{"compound": "clean W(110)", "system": "Cl atom (in Cl2MoO; bonded to Mo, and to 2 W of the surface) of the adsorbed product of the step MoO2Cl2 → MoOCl2* + O*, coverage 0.88 × 10¹⁴ cm⁻²", "method": "RPBE ΔSCF on r2SCAN+rVV10 geometries", "remark": "not checked against measurements; the product may have lower forms", "chemical shift of the chlorine 2p3/2 binding energy relative to chlorine bonded to molybdenum in MoO2Cl2 vapour, corrected by adding the work function of the adsorbate-free surface [eV]": -2.74}
{"compound": "fcc Cu(111) / ~10 Å melt-quenched W2B / fcc Cu(111) junction", "system": "lowest-energy of 3 small samples, listed bottom to top, close-packed rows parallel, both leads aligned", "method": "RPBE", "remark": "the same calculation in r2SCAN missed its lab check; a learned potential made the glass; the film has reacted with the leads", "rigid W_sep at the weakest rigid cut [J/m²]": 2.19, "relaxed work of separation at the weakest rigid cut [J/m²]": 2.15, "rigid work of adhesion of the bottom Cu/W2B interface [J/m²]": 3.14, "rigid work of separation between the W2B and the upper Cu [J/m²]": 2.93}
{"compound": "a-GeSe2", "system": "reaction Se-Se + HF → Se-F + H-Se of one molecule with one Se-Se bond, at one 2.36 Å bond picked as typical, with the attacked Se bonded to 1 Se and 1 Ge, and the leaving Se to 1 Ge and 1 Se at an angle of 98° to the bond", "method": "PBE0-D3(BJ) on r2SCAN+rVV10 geometries", "remark": "a learned potential made the glass; the attacked bond doesn't fully break; a higher saddle may lie on the way", "calculated E_LUMO − E_HOMO at Γ for the TS cell [eV]": 2.36}
{"compound": "clean Si(001)-(2×1) surface", "system": "band of the rock of GeH2 bonded to Ge and Si (mixed with the rock of GeH2 bonded to Ge; motion of the slab's own bonds; one mode per cell) at the reacting site after the step Ge2H6(g) → Ge2H5* + H* (at neighbouring atoms of two dimers in one row (bare Si and bare Si)), 2.4 nm² surface cell", "method": "DFT-PBEsol", "remark": "not checked against measurements; the product may have lower forms; less sure, as it couples to atoms that were held; rough, from few k-points", "per-cell infrared absorption intensity summed over x and y in the surface plane [km/mol]": 41}
{"compound": "Ru(CH3)(CO) adsorbed on the Ru (0001) facet", "method": "r2SCAN+rVV10//rev-vdW-DF2", "remark": "the same calculation in rev-vdW-DF2 missed its lab check; some starts fell apart, so it may be short-lived", "reaction energy to form it from solid ruthenium and gaseous CH4, H2O and H2 [eV]": 2.36}
{"compound": "Ru(0001) (bare) vs. AlN(0001) (top Al sites: 3/4 NH2, 1/4 NH3)", "system": "initial uptake of (1,3-cyclohexadiene)(p-cymene)ruthenium with no inhibitor, precursor partial pressure 10 Pa", "method": "transition-state theory on rev-vdW-DF2//r2SCAN+rVV10 (no better than guessing on published processes)", "remark": "this method missed its lab check on sticking probabilities; first steps on ideal surfaces, not a film's selectivity; the limits are for a further step that takes 1 s or no time; this approach missed its lab check on selectivity; uptake on AlN is rough; uptake on Ru(0001) may be too high", "log10 uptake-rate ratio, Ru(0001) over AlN, at 150 °C (lower bound)": 23.8, "log10 uptake-rate ratio, Ru(0001) over AlN, at 250 °C (lower bound)": 20.4, "log10 uptake-rate ratio, Ru(0001) over AlN, at 350 °C (lower bound)": 18.1, "log10(uptake rate on Ru(0001) / uptake rate on AlN) at 150 °C, upper limit": 28.4, "log10(uptake rate on Ru(0001) / uptake rate on AlN) at 250 °C, upper limit": 25.8, "log10(uptake rate on Ru(0001) / uptake rate on AlN) at 350 °C, upper limit": 22.6}
{"compound": "molecular O2 at an interstitial site in a-In-Ga-O (In:Ga atomic ratio 2:1)", "system": "mean over near-void sites", "method": "HISS", "remark": "a learned potential made the glass; not checked against measurements, and a related check on crystals missed", "defect correlation energy U_eff [eV]": 0.58}
{"compound": "surface-bound Co(CH3N(CH3)CH2CHN(CH3)CH3)Cl2 on CoAl(110) with mixed aluminum–cobalt termination", "method": "rev-vdW-DF2", "remark": "some starts fell apart, so it may be short-lived", "total net Bader charge summed over the adsorbate atoms [e]": -1.03, "adsorption-induced work function change at a coverage of one adsorbate per 1.6 nm² [eV]": -1.46, "maximum harmonic vibrational wavenumber of the adsorbate [cm^-1]": 3067}